amorphous InGaZnO4 of low density (5.53 g/cm³), In atom (bonded to 5 O; 3.46 Å from the defect) at an O vacancy holding one H (charge -1; as H on metal; the missing O was bonded to 1 In and 2 Ga; nearest metals Ga at 1.6 Å, In at 2.1 Å, Ga at 2.5 Å, Zn at 3.4 Å and In at 3.5 Å) / LAK on r2SCAN geometries (remark: such values missed their lab check, which had only other elements; a learned potential made the glass; metals trap two of the electrons, and in HSE06 such forms are almost never as stable as charge +1; includes a lasting rearrangement of the glass) / ¹¹⁵In quadrupolar coupling constant C_Q 273 MHz